DFT results

r2SCAN meta-GGA gives ScHfTi2O4 [P2/m] a mean distance d_avg of the 6 nearest atoms from the O site of 2.195 Å.